Simulation summary

With r2SCAN+rVV10, we obtain for a 4-atom Cu cluster on bare hexagonal La2O3(0001) (unreacted with the surface) (remark: this method missed its lab check) an energy of the heaped or upright form less the flat-lying form of 0.34 eV.
Calculations on the precursor complex in the gas-phase ligand metathesis of Ta(CH$_3$)$_3$Cl$_2$ with BH$_3$ giving TaH(CH$_3$)$_2$Cl$_2$ and BH$_2$CH$_3$ (singlet) with ωB97X-D3(BJ) yield a Ta-C bond length (bond that breaks during the reaction) of 2.15 Å, a MBO(Ta–C) for the bond broken during the reaction of 1.14, a B-H bond length (bond that breaks during the reaction) of 1.26 Å, a MBO(B–H) for the bond broken during the reaction of 0.62, a tantalum–hydrogen distance for the bond that the reaction forms of 1.99 Å and a MBO of the Ta–H bond that forms in the reaction of 0.31.
With transition-state theory on optB88-vdW//r2SCAN+rVV10, we obtain for butanethiol adsorbed on a-Si$_3$N$_4$ with 4.3 NH$_2$/nm² and 4.3 NH/nm² (1.16 nm² cell) (remark: not checked against measurements; one patch of a glass that a learned potential made; the slab has a lower form) an E$_a$(molecular desorption, 250 °C) in the Arrhenius rate law of 0.77 eV, a decadic logarithm of the molecular desorption rate constant in s⁻¹ at 150 °C of 8.2, a decadic logarithm of the molecular desorption rate constant in s⁻¹ at 250 °C of 9.9, a decadic logarithm of the molecular desorption rate constant in s⁻¹ at 350 °C of 11.1 and a decadic logarithm of the molecular desorption rate constant in s⁻¹ at 450 °C of 12.0.
With ωB97M-V/SMD//B3LYP-D4 with no outer waters, we obtain for aqueous [Cu(C2H7NO)(OH)(H2O)2]⁺ (square pyramidal, doublet, ligand bound by 1 alcohol OH and 1 amine N, protonated at coordinated alcohol O; ligand, in any protonation state: ethanolamine) an IAO partial charge of Cu of 1.40 e, an intrinsic atomic orbital charge on the ethanolamine ligand of 0.25 e, a mean q$_{IAO}$ per H₂O ligand of 0.06 e, an IAO charge on the hydroxide ligand of -0.77 e, a maximum hydrogen IAO charge of 0.435 e and a Cu atomic spin density of 0.73.
Calculations on the gas-phase reaction ZrCl3(hmds) → ZrCl3 + hmds (hmds: bis(trimethylsilyl)amido) with ωB97M-V//PBE0-D3(BJ) (remark: not checked against measurements) yield a bond dissociation enthalpy at 298 K of 450.3 kJ/mol, a reaction Gibbs energy, Δ$_r$G, at T = 298 K and p = 1 bar of 387 kJ/mol, a reaction Gibbs energy, Δ$_r$G, at T = 500 K and p = 1 bar of 343 kJ/mol and a reaction Gibbs energy, Δ$_r$G, at T = 700 K and p = 1 bar of 300 kJ/mol.
With HSE06 on r2SCAN geometries, we obtain for a Ga atom (neighbours O at 1.82, 1.82 and 1.87 Å; nearest metal Ga at 2.77 Å; 1.57 Å from the defect) with the most spin in its sphere at an O vacancy (charge +1; the missing O was bonded to 2 Ga and 1 Zn; nearest metals Ga at 1.6 Å, Ga at 1.8 Å, Zn at 2.0 Å, Zn at 3.1 Å and Ga at 3.7 Å) in amorphous InGaZnO4 of low density (5.24 g/cm³) (remark: a learned potential made the glass; this form is never the stable one in HSE06) an integrated s spin density within the atom's PAW sphere of 0.050 electrons, a spin-up minus spin-down p occupancy of the atom's PAW sphere of 0.093 electrons and a spin-up minus spin-down d occupation in the atom's PAW sphere of 0.020 electrons.
With DFT-HSE06, we obtain for oxygen vacancy (V_O) close to the interface between amorphous Al$_2$O$_3$ and amorphous InGa$_3$Zn$_2$O$_8$ (5.0 Å into the amorphous InGa3Zn2O8 from interface 1, at a site bonded to 2 Ga + 2 Zn) (remark: one site in one model; a metastable level; the glass itself may hold the carrier; includes a wider rearrangement of the stack; this method missed its lab check) an E$_t$ − E$_v$ (+1/0), a-InGa$_3$Zn$_2$O$_8$ of 2.06 eV, a thermodynamic transition level (+1/0), energy below the conduction band minimum of amorphous InGa$_3$Zn$_2$O$_8$ of 0.80 eV, an E$_t$ − E$_v$ (+1/0), a-Al$_2$O$_3$ of 1.83 eV and a thermodynamic transition level (+1/0), energy below the conduction band minimum of amorphous Al$_2$O$_3$ of 3.61 eV.
With LAK on r2SCAN geometries, we obtain for an O atom (bonded to 2 In and 1 Ga at 1.85 to 2.23 Å) in amorphous InGaO_x (In/Ga = 1/1) (defect-free, quenched sample 3) (remark: such values missed their lab check; a learned potential made the glass) a C_Q (e²qQ/h) of ¹⁷O of -4.23 MHz.
With RPBE, we obtain for a 6-atom bismuth nucleus on the clean distorted cubic TaN(100) surface (lowest form found, unreacted with the surface) (remark: the same calculation in r2SCAN+rVV10 missed its lab check; a larger cell may hold a lower, longer shape; a soft, vacancy-free slab, unlike the real crystal) an island binding energy per atom with respect to well-separated adatoms (> 0 if bound) of 0.43 eV, an E$_{detach}$ (one atom to an isolated adatom) of 0.51 eV, an E$_b$/n relative to isolated gas-phase atoms (positive = bound) of 2.50 eV, an E$_{frag}$ (4 + 2 atoms, fragments adsorbed) of 0.01 eV and an E$_{frag}$ (3 + 3 atoms, fragments adsorbed) of -0.11 eV.
With rev-vdW-DF2, we obtain for the MoI$_3$ adsorbate on a Mo/Si-terminated (110) slab of tetragonal MoSi$_2$ an adsorption-induced change in zero-point energy of 0.03 eV, an adsorbate net charge from Bader charge analysis of -0.81 e, an adsorption-induced work function change at a coverage of one adsorbate per 1.25 nm² of 0.29 eV and a harmonic ν$_{max}$ of the adsorbate of 265 cm⁻¹.
With transition-state theory on r2SCAN+rVV10, we obtain for (cyclopentadienyl)tris(dimethylamido)hafnium adsorbed on bare TiSi$_2$ (C54) (001) (1.57 nm² cell) (remark: not checked against measurements; the adsorbed molecule has a nearly broken bond; the slab has a lower form) an E$_a$(molecular desorption, 250 °C) in the Arrhenius rate law of 2.26 eV, a log10(A$_{des}$ / s⁻¹) for molecular desorption at 250 °C of 22.0, a decadic logarithm of the molecular desorption rate constant in s⁻¹ at 150 °C of -4.9, a decadic logarithm of the molecular desorption rate constant in s⁻¹ at 250 °C of 0.3, a decadic logarithm of the molecular desorption rate constant in s⁻¹ at 350 °C of 3.7 and a decadic logarithm of the molecular desorption rate constant in s⁻¹ at 450 °C of 6.2.
Calculations on wz-GaN:Ca,Hf with 25% Ca and 25% Hf as percentages of all cation sites (stress-free, one quasi-random Ga24Ca12Hf12N48 cell, lowest unconstrained path found for polarization reversal in 48 formula units) with HSE06 on r2SCAN+rVV10 geometries (remark: not checked against measurements) yield a ferroelectric switching barrier of 45.0 meV per formula unit.
Calculations on diffusion of the Ni self-interstitial along the Σ3 (112)[1-10] symmetric tilt grain boundary in CsCl-type NiAl with DFT-PBEsol (remark: not checked against measurements) yield a migration energy barrier in the [1$\bar{1}$0] direction of 0.05 eV, a migration energy barrier in the [11$\bar{1}$] direction of 0.96 eV, a migration barrier along the easiest direction, referenced to bulk of -0.15 eV and a migration barrier in the easiest direction minus the bulk's, plus the segregation energy of -1.32 eV.
With transition-state theory on rev-vdW-DF2//r2SCAN+rVV10, we obtain for the reaction Si-H* + HfCpCl3 → Si-HfCl3* + CpH (HfCpCl3 = trichloro(cyclopentadienyl)hafnium) on Si(100)-(2×1):H with one H per dimer atom (1.18 nm² cell, gas at 10 Pa) (remark: this method missed its lab check on sticking probabilities; the saddle may be that of another motion; with estimated vibrations) a log10 of the forward rate constant from the adsorbed state (s⁻¹) at 250 °C of -6.5.
With r2SCAN+rVV10, we obtain for a free-standing (-111) film of 5 cation layers cut from monoclinic (P21/c) HfO2 (at +1.5% biaxial strain, bare) (remark: not checked against measurements) a surface energy γ (mean of both faces, relative to the equally strained crystal) of 1.55 J/m2, an excess energy over the strain-free bulk monoclinic polymorph (P21/c) of 455.9 meV per cation, a bulk energy difference ΔE (equally strained parent crystal minus unstrained monoclinic P21/c) of 20.3 meV per cation and a size of the vacuum-level shift from one face to the other of 0.00 eV.
With HSE06 on r2SCAN+rVV10 geometries, we obtain for antipolar orthorhombic (Pbca) HfO$_2$ co-doped with 12.5 cat.% Al and 12.5 cat.% Ta (stress-free, one quasi-random Hf24Al4Ta4O64 cell) (remark: not checked against measurements) an E$_{HOMO}$ − E$_{HOMO}$(polar Pca2_1 phase), anion-aligned of -0.05 eV and a conduction band edge relative to that of the polar Pca21 phase, with levels aligned at the anions of -0.26 eV.
With rev-vdW-DF2, we obtain for CH3C(O)CHCCH2 adsorbed on Mo(321) a closest C(ads)–Mo(surf) contact of 2.19 Å, a closest O(ads)–Mo(surf) contact of 2.10 Å, a max. C-C bond length (adsorbate) of 1.51 Å and a length of the C–O bond in the adsorbed state of 1.38 Å.
Calculations on monoclinic IrTe$_2$ (iridium ditelluride) (C2, monoclinic) (r2SCAN structure, axes b < a < c) with DFT-r2SCAN (remark: without dispersion, so weakly bound layers or chains may lie too far apart) yield a ρλ (constant λ, from direction-averaged σ) of 35.7 ×10⁻¹⁶ Ω m².
Calculations on an O atom (neighbours Ga at 1.79 Å (which has 4 O), Ga at 1.79 Å (4 O)) in Ga$_2$O$_3$ (amorphous) (defect-free, quenched sample 2, 1 eV broadening, energy scale calibrated to ZnO's measured peak) with LAK with a full core hole on r2SCAN geometries (remark: not checked against measurements; a learned potential made the glass) yield an oxygen K-edge photoabsorption cross section at peak 1 of 3 of 1.19 Mb, a cross section at the 2nd of 3 maxima in the O K-edge NEXAFS of 0.59 Mb and a σ$_{abs}$ at the 3rd of 3 O K-edge peaks of 0.45 Mb.
Calculations on I2* dissociation into 2 I* on the Al/Sc-terminated Al$_3$Sc(111) surface with harmonic transition-state theory on RPBE//rev-vdW-DF2 (remark: no saddle, as the path falls straight to the products; a reactant or product has no intact minimum) yield a log10 of the reverse rate constant in s⁻¹ at 300 °C, per site at unit coverages of -4.1.
With r2SCAN+rVV10, we obtain for BiMe3 adsorbed on α-cristobalite SiO2(101) with 4.9 single silanols per nm² (coverage 0.61 per nm², intact) an E$_{def}$,surf of 0.05 eV, a deformation energy of the adsorbate of 0.01 eV, an interaction energy of adsorbate and substrate frozen in their adsorbed geometries of -0.54 eV and a change in nonlocal dispersion energy on adsorption of -0.26 eV.
Calculations on Al(CH$_3$)$_2$I* on Cu(111) with r2SCAN+rVV10//rev-vdW-DF2 (remark: the same calculation in rev-vdW-DF2 missed its lab check on binding energies) yield a ΔG$_{ads}$ (harmonic approximation, 200 °C, 10 Pa) of -0.74 eV, a ΔG$_{ads}$ (harmonic approximation, 300 °C, 10 Pa) of -0.48 eV and a ΔG$_{ads}$ (harmonic approximation, 400 °C, 10 Pa) of -0.23 eV.
With optB88-vdW//rev-vdW-DF2, we obtain for Ru(CO)4 adsorbed on Ru/Si-terminated CsCl-type RuSi(110) precovered with 10.3 H per nm² (0.97 nm² cell) (remark: the same calculation in rev-vdW-DF2 missed its lab check on clean surfaces; the layer rearranges into a higher form than its reference, and a lower one may exist; it may split as it lands) a chemisorption or physisorption energy (negative if bound) of -2.80 eV and a change in adsorbate binding energy from the clean surface (positive = weakened, negative = strengthened) of 0.44 eV.
Calculations on the dissociation step *CH$_3$CH → *CH$_3$ + *CH on the (111) facet of Ni with rev-vdW-DF2 (remark: this method missed its lab check) yield an activation barrier relative to the adsorbed reactant of 0.94 eV.
With B3LYP-D4/C-PCM, we obtain for the first TS in the Si-Ge bond-breaking reaction of OH⁻(aq) with the SiGe model cluster SiH(GeH$_3$)(SiH$_3$)-GeH$_3$ (3 further explicit waters, etchant at 1 mol/L, direct path with no adduct; at this point: Si-O forms, Si-Ge breaks and H transfer) a Si–Ge distance to the leaving group of 2.433 Å, an imaginary-mode frequency ν$_i$ (magnitude) of 102 cm⁻¹, an incipient Si–O bond length of 2.496 Å and a ∠(incoming group···central atom–leaving group) of 176 deg.
With DD-PBE0 on HSE06 geometries, we obtain for P on N's site in wurtzite GaN (P63mc) (charge +1, spin 1/2, about C1 symmetry, nucleus: Ga with 3 N at 1.92 to 1.93 Å and 1 P at 2.23 Å, 2.23 Å from the atom with the most spin) (remark: the isotropic part lacks core polarization) a ⁶⁹Ga isotropic hyperfine coupling of -49.1 MHz and a ⁶⁹Ga anisotropic hyperfine parameter b (A∥ = a + 2b) of 1.32 MHz.
With r2SCAN+rVV10, we obtain for polar orthorhombic (space group No. 29) HfO$_2$ with Zr on 50% of cation sites, the dopants arranged to fill adjacent cation planes normal to c in turn (stress-free, Hf16Zr16O64 cell, single domain, axis 1 the long one and 3 along the polarization as counted from fluorite) a clamped-ion contribution to the piezoelectric constant e33 of 0.64 C/m², an internal-relaxation part of the piezoelectric stress coefficient e33 of -2.15 C/m² and a clamped-ion elastic stiffness constant c33 of 439 GPa.
With HSE06 (partly with r2SCAN force constants) + T-matrix and Boltzmann transport, we obtain for F substituting for O in bixbyite indium sesquioxide (Ia$\bar{3}$, cubic) (charge +1, no free-carrier scattering, 1e20 defects/cm³, 300 K, relaxation-time approximation) (remark: the same calculation in r2SCAN missed its lab check on dopants that give free carriers; the defect's scattering is probably a little low; the change in the bonds probably reaches beyond the atoms calculated) a phonon frequency at 50% cumulative lattice thermal conductivity of 1.5 THz and a MFP below which phonons contribute 50% of the lattice thermal conductivity of 130 nm.
Calculations on an O atom (bonded to 3 In and 1 Zn at 1.94 to 2.19 Å) in amorphous In-Ga-Zn-O (In:Ga:Zn = 2:1:1) (defect-free, quenched sample 2) with HSE06 on r2SCAN geometries (remark: such values missed their lab check; a learned potential made the glass) yield a C_Q (e²qQ/h) of ¹⁷O of -1.73 MHz.
With r2SCAN-D4//PBE0-D3(BJ), we obtain for the gas-phase reaction GeH3(NEt2) → GeH4 + EtN=CHMe (remark: not checked against measurements) an enthalpy change of the reaction at 298 K of 60.6 kJ/mol.
With HSE06 ΔSCF on r2SCAN geometries, we obtain for P substituting for Al in alpha-aluminium oxide (charge -4, atom: Al with 3 O at 1.79 to 1.80 Å and 1 P at 2.23 Å, 2.2 Å from the defect) (remark: such values missed their lab check, which had only other elements) an Al 2p BE shift vs. pristine crystal of -2.35 eV.
Calculations on the gas-phase ion-pair formation e⁻ + GaMeBr2 → GaMeBr⁺ + Br⁻ + e⁻ with B2GP-PLYP-D3(BJ)//ωB97X-D3(BJ) (remark: not checked against measurements) yield a thermodynamic energy threshold E$_{thr}$ at 0 K of 7.37 eV.